1. thermal ALD of TiSi on Si-terminated TiSi(210) (setting with b < c < a) by sequential exposure to Ti(C6H6)2, SiHCl3 and finally H2, doses: 10 Pa for 2 s then 100 Pa for 10 s then 100 Pa for 10 s, with 5 s purges: a mean-field microkinetic model on rev-vdW-DF2 (worse than guessing on published processes) (remark: this model missed its lab check; the model has no sink for the precursor's carbon, so any that stays limits growth; some by-products' volatility is assumed; etching, with solid TiC favoured; that may be false, as this functional puts deposition too far uphill; etching may be this functional's error) net growth per cycle (GPC) of Si at 300 °C -0.18 atoms/nm², net growth per cycle (GPC) of Ti at 300 °C -0.18 atoms/nm², net growth per cycle (GPC) of Si at 400 °C -2.2 atoms/nm², net growth per cycle (GPC) of Ti at 400 °C -2.2 atoms/nm²
2. Ti5Si3-on-Ti5Si3(0001) thermal ALD (Si/Ti-terminated surface) with Ti(N(CH3)2)4, SiH4 and H2 dosed in that order, doses: 10 Pa for 2 s then 100 Pa for 10 s then 100 Pa for 10 s, with 5 s purges: a mean-field microkinetic model on optB88-vdW//rev-vdW-DF2 (worse than guessing on published processes) (remark: this model missed its lab check; the model has no sink for the precursor's carbon, so any that stays limits growth; no growth of Ti5Si3, with solid Ti2N favoured; that may be false, as this functional puts deposition too far uphill) net growth per cycle (GPC) of Si at 100 °C 0.00 atoms/nm², net growth per cycle (GPC) of Ti at 100 °C 0.00 atoms/nm²
3. thermal ALD of TiSi2 on Si/Ti-terminated C54-TiSi2(131) (axes a < b < c) from TiCpCl3, then Si2H6, doses: 10 Pa for 2 s then 100 Pa for 10 s, with 5 s purges: a mean-field microkinetic model on RPBE//rev-vdW-DF2 (worse than guessing on published processes) (remark: this model missed its lab check; the model has no sink for the precursor's carbon, so any that stays limits growth; saturation is unsure, as dense layers rebuild the surface; no growth of TiSi2, with solid SiC favoured; that may be false, as this functional puts deposition too far uphill) net growth per cycle (GPC) of Si at 200 °C 0.00 atoms/nm², net growth per cycle (GPC) of Ti at 200 °C 0.00 atoms/nm², net growth per cycle (GPC) of Si at 300 °C 0.00 atoms/nm², net growth per cycle (GPC) of Ti at 300 °C 0.00 atoms/nm²
4. TaSi2 growth by thermal atomic layer deposition on (10-12)-oriented, silicon-terminated TaSi2 with tetracarbonyl(cyclopentadienyl)tantalum dosed before SiH3CH3, doses: 10 Pa for 2 s then 100 Pa for 10 s, with 5 s purges: a mean-field microkinetic model on r2SCAN+rVV10//rev-vdW-DF2 (worse than guessing on published processes) (remark: this model missed its lab check; the model has no sink for the precursor's carbon, so any that stays limits growth; saturation is unsure, as dense layers rebuild the surface; no growth of TaSi2, with solid C favoured; that may be false, as this functional puts deposition too far uphill) net growth per cycle (GPC) of Si at 200 °C 0.00 atoms/nm², net growth per cycle (GPC) of Ta at 200 °C 0.00 atoms/nm²